First-principles data

At the r2SCAN+U level, MgNi4O5(O2)2 (P2/c) shows a volume of 12.7 A^3/atom.

According to r2SCAN meta-GGA, Nd3Rh7Sb4 (C2/m) has a volume of 19.8 A^3/atom.

According to r2SCAN meta-GGA, RuCo₅ (Amm2) has a volume of 11.3 A^3/atom.

According to r2SCAN meta-GGA, Ti₃Hf₂C₄ (C2/m) has a volume of 12.4 A^3/atom.

According to r2SCAN+rVV10, AgGeAs (C2) has a volume of 21.4 A^3/atom.

At the r2SCAN meta-GGA level, Co₄La₈Sr (I4/m) shows a volume of 31.9 A^3/atom.

At the r2SCAN+rVV10 level, HgGeS (P21/m) shows a volume of 24.3 A^3/atom.

According to r2SCAN+rVV10, RbBiTe2 (R-3m) has a volume of 38.2 A^3/atom.